Calculated properties

fluorinated bixbyite In2O3(111), with 10.1 F per nm², recoil ejection of O from the surface, outward normal impulse on the oxygen atom, bound to the surface via 3 indium neighbors and recessed 1.27 Å from the highest atom, 1.78 nm² simulation cell at 0 K
functional: PBEsol on r²SCAN geometries
remark: not checked against measurements
frozen-atom removal energy (to take neutral O far away with every atom frozen): 6.63 eV

tetragonal germanium dioxide, point defect B$_{\mathrm{O}}$
functional: HSE06
remark: the host's gap may be too narrow
transition level above valence band (+3/+1): 3.01 eV
transition level below conduction band (+3/+1): 0.77 eV

gaseous VEt4, name: tetraethylvanadium
functional: ωB97M-V without VV10//ωB97X-D3(BJ)
remark: not checked against measurements
mean static electronic polarizability: 22.0 Å³

zinc-blende aluminum arsenide, point defect O$_{\mathrm{As}}$, charge -1, Cs symmetry, local vibrational mode: the 4th highest of 8, in a phonon gap
functional: r2SCAN
remark: its lab check passed, but had no case like this
isotope shift of the harmonic wavenumber (¹⁸O in place of ¹⁶O at the defect's O): -2.7 cm-1

outward diffusion of O at the Ni/Si-terminated NiSi(010) surface, axes b < a < c, the most weakly bound atom of an adsorbed layer of 5.2 O atoms/nm² (3 per cell), with the others left on the surface, from its most stable site up to 2.15 Å deep to that on the surface
functional: BEEF-vdW + harmonic transition-state theory on rescaled rev-vdW-DF2 geometries and vibrations
remark: not checked against measurements; a whole plane shifted sideways, so it may depend on the slab's size; metastable, as a structure with a displaced host atom lies lower; a lower route may have been missed
log10 of the rate constant in s⁻¹ (200 °C): 9.9
log10 of the rate constant in s⁻¹ (300 °C): 10.5
log10 of the rate constant in s⁻¹ (400 °C): 10.9

wurtzite GaN in P63mc, Mn on Ga's site next to O on N's site, charge +1, spin 2, about Cs symmetry, nucleus: Mn with 3 N at 1.93 to 1.94 Å and 1 O at 2.15 Å, part of the defect and with the most spin
functional: DD-PBE0 on HSE06 geometries
remark: transition-metal guests' couplings missed their lab check; the orbital term is left out, and may be large
isotropic ⁵⁵Mn hyperfine coupling a: -65.2 MHz
axial ⁵⁵Mn hyperfine coupling b (A∥ = a + 2b): 22.4 MHz

aqueous [Zn(C10H12N2O8)(OH)]³⁻, distorted octahedral, singlet, ligand bound by 2 amine N and 3 carboxyl O; ligand, in any protonation state: ethylenediaminetetraacetate
functional: B3LYP-D4/C-PCM with no outer waters
highest harmonic wavenumber: 3819 cm-1

amorphous Ga-Zn oxide (Ga:Zn = 2:1), O atom (bonded to 2 Ga and 1 Zn at 1.84 to 2.01 Å), defect-free, quenched sample 7
functional: LAK on r²SCAN geometries
remark: such values missed their lab check; a learned potential made the glass
quadrupole coupling C_Q of ¹⁷O: 5.26 MHz

amorphous InGaZnO4 with 6.9 OH per nm², band of the O-H stretch of hydrogen-bonded OH bonded to two Zn (one mode per cell) at the reacting site before the step O-H* + O-WF5* → (O)2WF4* + HF (earlier: WF6 binds at O-H and loses F as HF), 1.2 nm² cell
functional: PBEsol
remark: one small patch, and a learned potential made the glass
mean length of the stretching bonds: 0.982 Å

H-capped Si$_{0.5}$Ge$_{0.5}$(100)-(2×1) (one H per dimer atom) after uptake of 2.4 HCl per nm², 1.23 nm² slab cell
functional: r²SCAN+rVV10
remark: a rebuilt layer, which a real surface needn't reach; from a provisional projection; one random arrangement of the alloy
mean ICOHP of the intact back bonds to Ge, Si before the modification (surface Si bonded to 1 H of the added atoms): -5.34 eV
mean ICOHP of the intact back bonds to Ge, Si after the modification (surface Si bonded to 1 H of the added atoms): -5.44 eV

amorphous mixed oxide of indium, gallium and zinc in the atomic proportions 5:1:6, Zn atom (bonded to 4 O; 3.96 Å from the defect) at an O vacancy holding one H (charge +1; as H on metal; the missing O was bonded to 2 In and 2 Zn; nearest metals In at 1.8 Å, In at 2.1 Å, Zn at 2.4 Å, Zn at 2.7 Å and Zn at 2.9 Å)
functional: r2SCAN
remark: not checked against measurements; a learned potential made the glass; includes a lasting rearrangement of the glass; without the cell's charged background, about 0.2 eV higher per unit of positive charge; with the core hole its sign may differ
initial-state Zn 1s binding-energy shift (relative to its element's mean in the defect-free film): 0.05 eV
initial-state Zn 1s binding-energy shift (relative to the same atom without the defect): -0.06 eV

surface-hydroxylated anatase TiO$_{2}$(001) (4.7 OH_t/nm²), O atom (in ClMoO2; bonded to Mo, and to Ti of the surface) of the adsorbed product of the step O-H* + MoO2Cl2 → O-MoO2Cl* + HCl, adsorbed at an areal density of 0.78/nm²
functional: PBEsol ΔSCF on r²SCAN+rVV10 geometries
remark: not checked against measurements; the real surface's full reconstruction is left out; the product may have lower forms
core-level O 1s binding-energy shift (relative to O bonded to Mo in gaseous MoO2Cl2): -2.01 eV

diffusion of the pair of substitutional Si and a vacancy on Ru sites along the Σ3 (111)[1-10] symmetric tilt grain boundary in CsCl-type RuAl
functional: PBEsol
remark: not checked against measurements; the defect's lowest form includes an antisite, and might come apart; a path might leave an antisite behind
migration barrier (along [1-10]): 2.15 eV
migration barrier (along [11-2]): 2.15 eV

isolated Al adatom on strained Au(111) (in-plane ε$_{xx}$ = ε$_{yy}$ = −3%)
functional: RPBE
remark: the same calculation in r2SCAN+rVV10 missed its lab check on metal adatoms
adsorption energy from the free atom (negative if bound): -3.022 eV

Ta impurity at the Σ9 (221)[1-10] symmetric tilt grain boundary in face-centered cubic Rh, most compressed Rh substitutional site, solute coverage 1/0.87 nm⁻²
functional: r2SCAN
remark: this method missed its lab check
segregation energy from a substitutional site in bulk Rh (negative if bound): 0.09 eV

Mn GB diffusion in fcc Cu (along the Σ7 (321)[-111] symmetric tilt GB)
functional: PBEsol
remark: the same calculation in r2SCAN missed its lab check
activation energy including any defect formation (along [-111]): 1.36 eV
activation energy including any defect formation (along [1-45]): 1.36 eV
activation energy in the easiest direction minus the bulk's: -0.67 eV
activation energy in the easiest direction minus the bulk's, plus the segregation energy: -0.91 eV

reaction HI* → H* + I* on Al/Rh-terminated RhAl(110) precovered with 4.9 I per nm², slab cell with a surface area of 1.01 nm²
functional: rev-vdW-DF2
remark: this method missed its lab check on clean surfaces' barriers; an adsorbed state may be short-lived; a lower path, on which other bonds change too, may exist
activation barrier from the adsorbed reactant: 0.36 eV

monoclinic hafnium oxide in P2$_{1}$/c, point defect Fe$_{\mathrm{Hf}}$
functional: r2SCAN
unpaired electrons (charge +1): 3
unpaired electrons (charge 0): 4
unpaired electrons (charge -1): 5
unpaired electrons (charge -2): 4
unpaired electrons (charge -3): 3

the reaction CH3CH2CH* → CH3CH2C* + H* on Al-terminated Ni2Al3(10-11)
functional: rev-vdW-DF2
remark: this method missed its lab check
activation barrier from the adsorbed reactant: 1.33 eV

amorphous Ga-Zn oxide (Ga:Zn = 5:1), O atom (bonded to 3 Ga at 1.83 to 1.89 Å) (the lower in coupling of 2 such), defect-free, quenched sample 8
functional: LAK on r²SCAN geometries
remark: such values missed their lab check; a learned potential made the glass
quadrupole coupling C_Q of ¹⁷O: 5.72 MHz

indium gallium oxide (amorphous, 1 In per 2 Ga), In atom (neighbours O at 2.05, 2.11, 2.17, 2.17 and 2.24 Å; nearest metal Ga at 3.13 Å), melt-quench model no. 6, without defects
functional: r2SCAN
remark: not checked against measurements; a learned potential made the glass
initial-state In 1s binding-energy shift (relative to its element's mean in the defect-free film): 0.24 eV

ZrO$_{2}$ (polar orthorhombic, No. 29) doped with Zn and W on 6.25% and 6.25% of the cation sites respectively, zero stress, one Zr$_{28}$Zn$_{2}$W$_{2}$O$_{64}$ SQS supercell, coherent switching, oxygen moving across the cation planes, Pbcm pathway
functional: r²SCAN+rVV10
remark: not checked against measurements
switching barrier: 112.9 meV per formula unit
energy of the reversed state relative to the start, with the dopants left in place: 2.7 meV per formula unit
spontaneous polarization (half the charge switched along c): 68.7 μC/cm²

gas-phase proton-transfer reaction MoOCl$_{2}$I$_{2}$ + HI → MoOClI$_{3}$ + HCl
functional: transition-state theory with Eckart tunneling on ωB97M-V//ωB97X-D3(BJ)
remark: this method missed its lab check on rates
log10 of the rate constant in cm³ molecule⁻¹ s⁻¹ (100 °C, high-pressure limit): -21.3
log10 of the rate constant in cm³ molecule⁻¹ s⁻¹ (200 °C, high-pressure limit): -19.8
log10 of the rate constant in cm³ molecule⁻¹ s⁻¹ (300 °C, high-pressure limit): -18.7
log10 of the rate constant in cm³ molecule⁻¹ s⁻¹ (400 °C, high-pressure limit): -18.0

ruthenium in P6$_{3}$/mmc, substitutional-interstitial W-H pair (W on the Ru site), 96-site supercell, pair separation 2.00 Å, 4 common host neighbors, H coordinated by 5 Ru
functional: r2SCAN
shortest H-Ru distance: 1.89 Å

heavily sulfur-doped BAs (F-43m, 2.3×10²¹ dopant atoms/cm³ on 6.25% of the arsenic sites), ordered doping, neutral -43m-symmetry centers, lattice parameters constrained to those of the undoped r2SCAN crystal
functional: r2SCAN
remark: not checked against measurements
mean nearest-neighbor distance of S: 2.038 Å
displacement of S from the lattice site: 0.00 Å
mean nearest-neighbor distance of the replaced atom in the undoped host: 2.072 Å

bare (001)-oriented monoclinic ZrO$_{2}$ surface, ordered monolayer of the carboxylic acid C7H6O2 (R-COOH → RCOO* + H*, R = phenyl, H* on a surface anion), 1-molecule cell, 3.73 molecules/nm²
functional: r²SCAN+rVV10 on rev-vdW-DF2 geometries
remark: not checked against measurements; the surface may rebuild to a lower form; includes a rearrangement of the surface
reaction energy per molecule (from the uncoated surface and the gas, negative if favourable): -2.86 eV

InF3(01-12), ligand transfer F* + SiCl3(CH3) → Cl* + SiFCl2(CH3), which hands Cl to a top In atom (originally bonded to 6 F), 1.17 nm² cell
functional: r²SCAN+rVV10
length of the new Cl-In bond in the product: 2.55 Å

O vacancy near the a-Al$_{2}$O$_{3}$/monolayer-WSe$_{2}$ interface, 2.1 Å into the amorphous Al2O3 from interface 1, total charge +1, reaction: H in the O vacancy → the vacancy + H on a nearby anion
functional: HSE06+D3(BJ) + transition-state theory with a kT/h prefactor
remark: one path at one site in one model; may include a change elsewhere in the stack; the reactants have a lower arrangement; not checked against measurements
log10 of the zero-point-corrected forward rate per second (at 125 °C): -16.9
log10 of the zero-point-corrected forward rate per second (at 400 °C): -4.5

CH$_{3}$N(CH$_{3}$)CH$_{2}$CH$_{2}$NCH$_{2}$ adsorbed on the Al-terminated NiAl(100) surface
functional: rev-vdW-DF2
shortest bond from adsorbate C to surface Al: 2.09 Å
shortest bond from adsorbate N to surface Al: 1.96 Å
longest C-N bond length within the adsorbate: 1.51 Å
C-C bond length within the adsorbate: 1.53 Å

Cl on O's site in amorphous Ga-Zn oxide (Ga:Zn = 1:2), at an O site originally bonded to Ga at 1.92 Å, Zn at 1.96 Å, Zn at 1.99 Å, Zn at 2.09 Å
functional: HSE06
remark: a learned potential made the glass; not checked against measurements; one site in one model; includes a lasting rearrangement of the glass
Fermi level, counted upwards from the conduction band minimum, at which the ion takes two electrons and parts into a neutral O vacancy and a distant ion (charge +1): 0.09 eV

a 6-atom Re cluster on bare β-Si3N4(0001), unreacted with the surface
functional: r²SCAN+rVV10
remark: this method missed its lab check; the surface is metastable, as it has a lower form
energy of the heaped or upright form less the flat-lying form: -0.68 eV

amorphous ZrF4, reaction Zr(py)* + pyridine(g) → Zr(py)2* (py = pyridine) at a top Zr atom (originally bonded to 6 F), 1.39 nm² cell
functional: r²SCAN+rVV10
remark: not checked against measurements; one site of one small amorphous model
reaction energy of the ligand's uptake: -1.53 eV